Task: estimate the HSE06@PBE result for SiO2 in No. 155.
Answer: calculated energy gap 7.38 eV
Experiment gives SiO2 (amorphous, fused silica) a band gap of 9.0 eV (298 K).

Q: What does HSE06 give for Cu2FeGeSe4 in I-42m (on the lattice of Cu2FeSnSe4)?
A: The net magnetization is 0.00 μ_B/atom.

Q: What does PBE give for Cd3SeTe2 in I-4m2 (-1.2% uniaxial strain along [100])?
A: The electron effective mass is 0.05 m₀.

Q: What does PBEsol give for InGa2Sb2As in No. 156 (+0.5% biaxial strain parallel to (11-20))?
A: The unit-cell parameter a is 4.328 angstrom, the unit cell dimension c is 10.69 angstrom, the theoretical density is 5.509 g/cc, the mean nearest-neighbour distance is 2.623 angstrom, the distance from indium to the closest atom in its first coordination shell is 2.636 angstrom and the longest In bond length in the first coordination shell is 2.746 angstrom.